Within r2SCAN, Nb₂Mn₂Ru₂AlGa (P-4m2, no. 115) is found to have a theoretical bandgap of 0.0 eV.
Within PBEsol, PdCu₄Au₂ (P-4m2, no. 115) is found to have a mean atomic volume of 14 Å3/atom.